Calculated properties

GW (G0W0 from PBE) gives alpha-LiAlO2 (space group R-3m) a calculated VBM–CBM gap of 9.69 eV.